According to DFT-HSE06, the (10-10) surface of In6N3PAs2 (space group P31m) (11.5 Å film) has a calculated smallest direct gap of 0.383 eV.
According to DFT-r2SCAN, the point defect Pd_Sn in Cu2ZnSnS4 (space group I-42m) (1 out of 4) has a substitution energy of 1.60 eV.
At the r2SCAN+D3(BJ)-ATM level, P substituting for N (site 2 of 2) in Y5ScN6 (space group C2/m) (1 in 24) shows a substitution energy of 2.37 eV.
At the r2SCAN+D4 level, the point defect Se_Bi in cubic K3Bi (1 out of 8) (remark: doubtful) shows a substitution energy of -0.65 eV.
At the DFT-r2SCAN level, the (101) surface of CaCu4Zn4 (space group I4/m) (15.1 Å film) shows a WF of 4.21 eV.
According to DFT-r2SCAN, the point defect As_Ga in zinc-blende GaSb (1 out of 16) has an a-axis length of 6.159 Å, a mean dopant-site bond length (CN = 4) of 2.791 Å and a volume change per atom of 1.351 %.
According to TASK, the (100) surface of YNiAl2 (space group Cmmm) (10.4 Å film) has a density of states N(E) averaged over approximately EF ± 0.2 eV of 0.684 states/eV per atom.
At the DFT-HSE06 level, the (110) surface plane of KIn2ClBr2 (space group I4/mmm) (film 9.6 angstroms in thickness) shows a calculated smallest direct gap of 2.629 eV.
According to DD-r2SCANH, the point defect Br_S in orthorhombic SiS2 (1 out of 32) has a calculated largest gap near EF of 2.847 eV, a calculated electronic gap between occupied and empty levels of 2.150 eV, a M_tot per cell of 1 μ_B and a maximum local spin moment of 0.166 μ_B.
According to HSE12s, the point defect Cl_Se in Sc2Se (space group P63/mmc) (1 out of 8) has a density of states N(E) averaged over approximately EF ± 0.4 eV of 1.079 states/eV per atom.
According to DFT (LDA), TeS (space group P1) has a calculated largest gap near EF of 0.559 eV and a calculated electronic gap between occupied and empty levels of 0.559 eV.
At the DFT-r2SCAN level, the (100) surface plane of InAl4PSb4 (space group I-4) (film 14.4 angstroms in thickness) shows an electron affinity of 4.48 eV.
According to BEEF-vdW, the (11-20) surface of Pt2AgCu4 (space group R3m) (6.7 Å film) has a density of states N(E) averaged over approximately EF ± 0.2 eV of 0.505 states/eV per atom.
According to DFT-HSE06, a neutral S vacancy (site 4 of 4) in CdS (space group R3m) (32-atom cell) has a calculated largest gap near EF of 2.054 eV and a calculated electronic gap between occupied and empty levels of 2.054 eV. In the lab, undoped CdS (wurtzite, P63mc) shows a band gap of 2.42 eV (at Γ).
At the r2SCAN+rVV10 level, AlB4P3Sb2 (space group R3m) shows a 50th-percentile optical transition energy of 5.250 eV.
At the DFT-HSE06 level, the (010) surface of Li2BrI (space group Cm) (10.8 Å film) shows an electron affinity of 1.78 eV.